Simulation summary

HSE06 on r2SCAN geometries run on non-crystalline In–Ga–Zn oxide with [In]:[Ga]:[Zn] = 3:1:2, O atom (bonded to 1 In, 1 Ga and 1 Zn; 3.35 Å from the defect) at interstitial H (charge -1; as a hydroxyl; nearest metals Ga at 2.4 Å, In at 2.6 Å, In at 2.7 Å, Zn at 3.3 Å and In at 3.6 Å) (remark: such values missed their lab check; a learned potential made the glass; it may ionize in a larger cell; metals trap two of the electrons, and in HSE06 such forms are almost never as stable as charge +1) finished: ¹⁷O quadrupole coupling C_Q (eQV_zz/h) = 5.27 MHz
r2SCAN with semicore states run on amorphous In-Zn oxide (In:Zn = 5:1), O atom (bonded to 2 In and 1 Zn at 1.93 to 2.13 Å), defect-free, quenched sample 1 (remark: such values missed their lab check; a learned potential made the glass) finished: ¹⁷O quadrupole coupling C_Q (eQV_zz/h) = 4.91 MHz
HSE06 on r2SCAN geometries run on melt-quenched amorphous InGaZnO₄ (quench rate 270 K/ps), O atom (bonded to 1 In, 2 Ga and 1 Zn; 3.73 Å from the defect) at interstitial H (charge -1; as H on metal; nearest metals In at 1.8 Å, In at 2.8 Å, Zn at 3.1 Å, Ga at 3.1 Å and Zn at 3.3 Å) (remark: such values missed their lab check; a learned potential made the glass; usually not the lowest form at this charge) finished: ¹⁷O quadrupole coupling C_Q (eQV_zz/h) = 3.45 MHz
r2SCAN with semicore states run on amorphous In-Ga oxide (In:Ga = 1:1), O atom (bonded to 3 In and 1 Ga at 1.86 to 2.59 Å), defect-free, quenched sample 2 (remark: such values missed their lab check; a learned potential made the glass) finished: ¹⁷O quadrupole coupling C_Q (eQV_zz/h) = 3.20 MHz
r2SCAN with semicore states run on amorphous In-Ga-Zn oxide (In:Ga:Zn = 2:2:1), O atom (bonded to 1 In, 1 Ga and 1 Zn at 1.80 to 2.11 Å), defect-free, quenched sample 2 (remark: such values missed their lab check; a learned potential made the glass) finished: ¹⁷O quadrupole coupling C_Q (eQV_zz/h) = 5.94 MHz
r2SCAN run on non-crystalline In–Ga–Zn oxide with [In]:[Ga]:[Zn] = 2:1:2, O atom (bonded to 3 In and 1 Zn; 2.91 Å from the defect) at an O vacancy holding one H (charge +1; as H on metal; the missing O was bonded to 1 In and 2 Ga; nearest metals Ga at 2.1 Å, Ga at 2.4 Å, In at 2.7 Å, Zn at 3.2 Å and Zn at 3.2 Å) (remark: such values missed their lab check; a learned potential made the glass) finished: ¹⁷O quadrupole coupling C_Q (eQV_zz/h) = 2.25 MHz, electric field gradient asymmetry parameter = 0.41
HSE06 on r2SCAN geometries run on non-crystalline In–Ga–Zn oxide with [In]:[Ga]:[Zn] = 3:2:1, O atom (neighbours Ga at 1.91 Å (which has 4 O), In at 2.10 Å (6 O), In at 2.11 Å (5 O); 2.44 Å from the defect) at an O vacancy holding one H (charge -1; as H on metal; the missing O was bonded to 2 In and 2 Ga; nearest metals Ga at 2.0 Å, In at 2.1 Å, In at 2.2 Å, Ga at 2.2 Å and In at 3.5 Å) (remark: such values missed their lab check; a learned potential made the glass; metals trap two of the electrons, and in HSE06 such forms are almost never as stable as charge +1) finished: ¹⁷O quadrupole coupling C_Q (eQV_zz/h) = 2.84 MHz, electric field gradient asymmetry parameter = 0.84
LAK on r2SCAN geometries run on non-crystalline In–Ga–Zn oxide with [In]:[Ga]:[Zn] = 4:2:3, O atom (bonded to 2 In and 2 Zn; 3.13 Å from the defect) at an O vacancy holding one H (charge +1; as H on metal; the missing O was bonded to 2 In and 1 Ga; nearest metals Ga at 1.7 Å, In at 2.2 Å, In at 2.3 Å, Zn at 2.7 Å and Zn at 3.5 Å) (remark: such values missed their lab check; a learned potential made the glass) finished: ¹⁷O quadrupole coupling C_Q (eQV_zz/h) = -1.93 MHz
r2SCAN run on amorphous In-Ga-Zn oxide (In:Ga:Zn = 4:1:1), O atom (bonded to 3 In and 1 Zn; 3.02 Å from the defect) at an O vacancy holding one H (charge +1; as H on metal; the missing O was bonded to 3 In and 1 Ga; nearest metals In at 2.2 Å, In at 2.3 Å, Zn at 2.8 Å, In at 2.8 Å and Ga at 3.3 Å) (remark: such values missed their lab check; a learned potential made the glass) finished: ¹⁷O quadrupole coupling C_Q (eQV_zz/h) = 2.98 MHz, electric field gradient asymmetry parameter = 0.25
LAK on r2SCAN geometries run on amorphous In-Ga-Zn oxide (In:Ga:Zn = 1:3:2), O atom (bonded to 2 Ga and 2 Zn; 2.77 Å from the defect) at interstitial H (charge -1; as H on metal; nearest metals Zn at 1.6 Å, Ga at 2.2 Å, Zn at 2.7 Å, Ga at 2.9 Å and In at 3.0 Å) (remark: such values missed their lab check; a learned potential made the glass; usually not the lowest form at this charge) finished: ¹⁷O quadrupole coupling C_Q (eQV_zz/h) = 2.74 MHz
LAK on r2SCAN geometries run on amorphous Ga-Zn-O with Ga:Zn = 1:1, O atom (bonded to 2 Ga and 1 Zn at 1.84 to 2.02 Å), pristine, quenched model 1 (remark: such values missed their lab check; a learned potential made the glass) finished: ¹⁷O quadrupole coupling C_Q (eQV_zz/h) = 4.41 MHz
r2SCAN run on amorphous In-Ga-O with In:Ga = 3:1, O atom (bonded to 2 In and 1 Ga; 2.69 Å from the defect) at an O vacancy holding two H (charge 0; as two H on metals; the missing O was bonded to 2 In and 2 Ga; nearest metals Ga at 2.1 Å, In at 2.1 Å, Ga at 2.2 Å, In at 2.5 Å and Ga at 3.3 Å) (remark: such values missed their lab check; a learned potential made the glass) finished: ¹⁷O quadrupole coupling C_Q (eQV_zz/h) = 4.22 MHz, electric field gradient asymmetry parameter = 0.28
r2SCAN run on non-crystalline In–Ga–Zn oxide with [In]:[Ga]:[Zn] = 1:3:6, O atom (bonded to 2 In, 1 Ga and 1 Zn; 2.98 Å from the defect) at an O vacancy (charge 0; the missing O was bonded to 1 In, 2 Ga and 1 Zn; nearest metals Ga at 1.7 Å, Ga at 1.7 Å, Zn at 1.8 Å, In at 2.7 Å and Ga at 3.2 Å) (remark: such values missed their lab check; a learned potential made the glass; the sign means little, as η is near 1) finished: ¹⁷O quadrupole coupling C_Q (eQV_zz/h) = 2.45 MHz, electric field gradient asymmetry parameter = 0.98
r2SCAN with semicore states run on non-crystalline In–Ga–Zn oxide with [In]:[Ga]:[Zn] = 1:4:1, O atom (bonded to 1 In and 2 Ga at 1.89 to 2.18 Å), pristine, quenched model 1 (remark: such values missed their lab check; a learned potential made the glass) finished: ¹⁷O quadrupole coupling C_Q (eQV_zz/h) = 3.84 MHz
HSE06 on r2SCAN geometries run on non-crystalline In–Ga–Zn oxide with [In]:[Ga]:[Zn] = 2:1:1, O atom (bonded to 2 In and 1 Ga; 2.35 Å from the defect) at an O vacancy holding two H (charge +2; as one H on metal and a hydroxyl; the missing O was bonded to 1 In, 1 Ga and 2 Zn; nearest metals In at 1.8 Å, Zn at 2.0 Å, Zn at 2.2 Å, Ga at 2.4 Å and Zn at 3.6 Å) (remark: such values missed their lab check; a learned potential made the glass) finished: ¹⁷O quadrupole coupling C_Q (eQV_zz/h) = -5.39 MHz
LAK on r2SCAN geometries run on amorphous Ga-Zn-O with Ga:Zn = 5:1, O atom (bonded to 2 Ga and 1 Zn at 1.85 to 1.93 Å), pristine, quenched model 1 (remark: such values missed their lab check; a learned potential made the glass) finished: ¹⁷O quadrupole coupling C_Q (eQV_zz/h) = 5.37 MHz
LAK on r2SCAN geometries run on non-crystalline In–Ga–Zn oxide with [In]:[Ga]:[Zn] = 1:1:4, O atom (bonded to 1 In and 3 Zn; 3.58 Å from the defect) at an O vacancy (charge +2; the missing O was bonded to 1 In and 3 Zn; nearest metals In at 1.6 Å, Zn at 2.5 Å, Zn at 2.5 Å, Zn at 2.7 Å and Ga at 3.0 Å) (remark: such values missed their lab check; a learned potential made the glass) finished: ¹⁷O quadrupole coupling C_Q (eQV_zz/h) = -2.71 MHz
LAK on r2SCAN geometries run on amorphous In-Zn-O with In:Zn = 2:1, O atom (neighbours Zn at 1.96 Å (which has 4 O), In at 2.16 Å (5 O), In at 2.31 Å (5 O), In at 2.38 Å (6 O); 2.37 Å from the defect) at an O vacancy (charge +2; the missing O was bonded to 4 In; nearest metals In at 2.0 Å, In at 2.1 Å, In at 2.3 Å, In at 2.6 Å and In at 3.4 Å) (remark: such values missed their lab check; a learned potential made the glass) finished: ¹⁷O quadrupole coupling C_Q (eQV_zz/h) = -1.36 MHz, electric field gradient asymmetry parameter = 0.48
LAK on r2SCAN geometries run on amorphous Ga2O3, O atom (bonded to 3 Ga; to 4 Ga without the defect; 2.17 Å from the defect) at an O vacancy (charge 0; the missing O was bonded to 3 Ga; nearest metals Ga at 1.5 Å, Ga at 1.6 Å, Ga at 2.2 Å, Ga at 3.4 Å and Ga at 3.5 Å) (remark: such values missed their lab check; a learned potential made the glass) finished: ¹⁷O quadrupole coupling C_Q (eQV_zz/h) = 5.05 MHz
HSE06 on r2SCAN geometries run on non-crystalline In–Ga–Zn oxide with [In]:[Ga]:[Zn] = 1:1:2, O atom (bonded to 3 In at 2.07 to 2.13 Å), pristine, quenched model 2 (remark: such values missed their lab check; a learned potential made the glass) finished: ¹⁷O quadrupole coupling C_Q (eQV_zz/h) = 2.92 MHz
HSE06 on r2SCAN geometries run on amorphous In-Ga-Zn oxide (In:Ga:Zn = 10:1:1), O atom (bonded to 3 In and 1 Ga; 3.23 Å from the defect) at an O vacancy (charge 0; the missing O was bonded to 3 In; nearest metals In at 1.8 Å, In at 1.8 Å, In at 3.0 Å, In at 3.2 Å and In at 3.5 Å) (remark: such values missed their lab check; a learned potential made the glass) finished: ¹⁷O quadrupole coupling C_Q (eQV_zz/h) = -2.44 MHz
r2SCAN with semicore states run on amorphous In2O3, O atom (bonded to 4 In at 2.11 to 2.34 Å), defect-free, quenched sample 3 (remark: such values missed their lab check; a learned potential made the glass) finished: ¹⁷O quadrupole coupling C_Q (eQV_zz/h) = -1.81 MHz
r2SCAN run on amorphous In-Zn-O with In:Zn = 1:1, O atom (bonded to 4 Zn; 3.67 Å from the defect) at an O vacancy (charge +2; the missing O was bonded to 3 In and 1 Zn; nearest metals Zn at 2.1 Å, In at 2.4 Å, In at 2.6 Å, In at 2.7 Å and Zn at 2.8 Å) (remark: such values missed their lab check; a learned potential made the glass; the sign means little, as η is near 1) finished: ¹⁷O quadrupole coupling C_Q (eQV_zz/h) = -2.33 MHz, electric field gradient asymmetry parameter = 0.98
r2SCAN run on amorphous In-Zn-O with In:Zn = 1:5, O atom (bonded to 2 In and 2 Zn; 2.83 Å from the defect) at an O vacancy holding two H (charge +2; as one H on metal and a hydroxyl; the missing O was bonded to 3 In; nearest metals In at 2.1 Å, In at 2.2 Å, In at 2.9 Å, Zn at 3.5 Å and In at 3.6 Å) (remark: such values missed their lab check; a learned potential made the glass; the sign means little, as η is near 1) finished: ¹⁷O quadrupole coupling C_Q (eQV_zz/h) = -1.88 MHz, electric field gradient asymmetry parameter = 0.92
r2SCAN with semicore states run on amorphous In-Ga-O with In:Ga = 1:2, O atom (bonded to 1 In and 2 Ga at 1.84 to 2.10 Å), pristine, quenched model 1 (remark: such values missed their lab check; a learned potential made the glass) finished: ¹⁷O quadrupole coupling C_Q (eQV_zz/h) = 4.35 MHz